Computed values

Calculations on Mo₄SSe₇ (space group P3m1, trigonal) (under biaxial strain of -0.5% in the (0001) plane) with PBE+D3(BJ) yield a volume of 19.2 A^3/atom.
With DFT (PBEsol), we obtain for Ba₂S₃ (space group I4₁md, tetragonal) (uniaxially strained by +4.5% along [001], zero transverse strain) a hole effective mass (harmonic mean over directions) of 1.292 m₀, a strain energy Es of 12.36 meV atom⁻¹ and a uniaxial stress (tension positive) of 3.056 GPa.